First-principles data

r²SCAN+U shifted to the HSE06 gap run on HfV2O6 (space group C2/m) finished: n(589 nm) at 41° from the a axis = 2.03, refractive index along the b axis at 589 nm = 2.08, principal refractive index at 589 nm (axis inclined 33° to c) = 2.19
r²SCAN shifted to the HSE06 gap run on LaCuO3 (space group Ama2) finished: index of refraction along a at a wavelength of 589 nm = 2.89, refractive index along the b axis at 589 nm = 2.48, c-axis refractive index at 589 nm = 2.27
r²SCAN+rVV10 shifted to the HSE06 gap run on C5H7I3N2 (space group P-1) finished: real part of the refractive index at 589 nm with the electric field 44° off the b axis = 1.90, n(589 nm) at 12° from the a axis = 1.97, principal refractive index at 589 nm (axis inclined 10° to c) = 3.70
r²SCAN+U shifted to the HSE06 gap run on Mn(SO4)F (space group C2/c) finished: refractive index along the b axis at 589 nm = 1.70, n(589 nm) at 55° from the a axis = 1.93, principal refractive index at 589 nm (axis inclined 27° to c) = 2.21